Within PBEsol on HSE06 geometries, a substitutional Be dopant (BeC) in diamond (C) (charge +1, spin 3/2, about Td symmetry, nucleus: Be with 4 C at 1.69 to 1.70 Å, part of the defect and with the most spin) is found to have an isotropic hyperfine coupling constant for ⁹Be of 1.14 MHz, an axial hyperfine constant (A∥ − a_iso)/2 of the ⁹Be nucleus of 0.00 MHz, a quadrupole interaction constant eQV_zz/h for ⁹Be of 0.00 MHz and a spin density integrated over the atom's Voronoi cell of 0.263 electrons. Be on B's site next to Be on B's site in BN in F-43m (charge -1, spin 1/2, about C2v symmetry, nucleus: Be with 4 N at 1.63 to 1.69 Å, part of the defect, 1.69 Å from the atom with the most spin, mean of 2 alike) was studied in PBEsol on HSE06 geometries, where its isotropic hyperfine coupling constant for ⁹Be equals 1.46 MHz, its axial hyperfine constant (A∥ − a_iso)/2 of the ⁹Be nucleus equals -1.04 MHz, its quadrupole interaction constant eQV_zz/h for ⁹Be equals 0.60 MHz and its spin density integrated over the atom's Voronoi cell equals 0.023 electrons.